HSE06 on r2SCAN geometries gives cubic SiC (3C, F-43m) with 6.25% of the carbon atoms replaced by boron (3.0×10²¹ cm⁻³) (periodic array of neutral dopants, at the undoped r2SCAN lattice, no spin-orbit coupling) (remark: not checked against measurements) a Bloch character of the unfolded band at the Fermi energy of 56 %, a projection of the band onto B atoms at the Fermi surface of 18 % and a percentage contribution of the replaced atom to the undoped band at the Fermi level of 4.5 %. TASK on r2SCAN geometries gives Ta-doped InGaZnO4 (R3m, 6.25% of In sites, 7.7×10²⁰ cm⁻³) (crystal with Ga and Zn in separate layers, periodic array of neutral dopants, at the undoped r2SCAN lattice, no spin-orbit coupling) (remark: not checked against measurements) a Bloch character of the unfolded band at the Fermi energy of 68 %, a projection of the band onto Ta atoms at the Fermi surface of 17 % and a percentage contribution of the replaced atom to the undoped band at the Fermi level of 1.5 %. r²SCAN predicts that Zn-site-doped ZnO (P63mc, [B]/([B]+[Zn]) = 6.25%, N_B = 2.6×10²¹ cm⁻³) (periodic array of neutral dopants, at the undoped r2SCAN lattice, no spin-orbit coupling) (remark: not checked against measurements) has a Bloch character of the unfolded band at the Fermi energy of 67 %, a projection of the band onto B atoms at the Fermi surface of 2.8 % and a percentage contribution of the replaced atom to the undoped band at the Fermi level of 2.6 %. HSE06 on r2SCAN geometries gives Tl-doped SiGe (F-43m, 6.25% of Ge sites substituted, 1.5×10²¹ cm⁻³) (ordered alloy, periodic array of neutral dopants, at the undoped r2SCAN lattice, no spin-orbit coupling) (remark: not checked against measurements) a Bloch character of the unfolded band at the Fermi energy of 67 %, a projection of the band onto Tl atoms at the Fermi surface of 11 % and a percentage contribution of the replaced atom to the undoped band at the Fermi level of 3.7 %. LAK on r2SCAN geometries predicts that hexagonal SiC (4H, P6₃mc) containing 3.8×10²⁰ Al atoms/cm³ in place of 0.781% of the Si atoms (periodic array of neutral dopants, site beside 4 C (hexagonal), at the undoped r2SCAN lattice, site symmetry 3m, no spin-orbit coupling) (remark: not checked against measurements; another form is close in energy, and other methods may prefer it) has a Bloch character of the unfolded band at the Fermi energy of 69 %, a projection of the band onto Al atoms at the Fermi surface of 2.0 % and a percentage contribution of the replaced atom to the undoped band at the Fermi level of 0.2 %. HSE06 on r2SCAN geometries predicts that 3C-SiC (F-43m) with Bi on 3.12% of the C sites (1.5×10²¹ cm⁻³) (periodic array of neutral dopants, at the undoped r2SCAN lattice, no spin-orbit coupling) (remark: not checked against measurements) has a Bloch character of the unfolded band at the Fermi energy of 69 %, a projection of the band onto Bi atoms at the Fermi surface of 6.1 % and a percentage contribution of the replaced atom to the undoped band at the Fermi level of 0.9 %. TASK on r2SCAN geometries gives 3C-SiC (F-43m) with Bi on 6.25% of the C sites (3.0×10²¹ cm⁻³) (periodic array of neutral dopants, at the undoped r2SCAN lattice, no spin-orbit coupling) (remark: not checked against measurements) a Bloch character of the unfolded band at the Fermi energy of 61 %, a projection of the band onto Bi atoms at the Fermi surface of 9.7 % and a percentage contribution of the replaced atom to the undoped band at the Fermi level of 1.6 %. TASK on r2SCAN geometries predicts that 4H-SiC:In (P63mc, [In] = 1.0×10²¹ cm⁻³, 2.08% of Si sites) (periodic array of neutral dopants, site beside 4 C (hexagonal), at the undoped r2SCAN lattice, site symmetry 3m, no spin-orbit coupling) (remark: not checked against measurements; another form is close in energy, and other methods may prefer it) has a Bloch character of the unfolded band at the Fermi energy of 65 %, a projection of the band onto In atoms at the Fermi surface of 7.3 % and a percentage contribution of the replaced atom to the undoped band at the Fermi level of 0.5 %.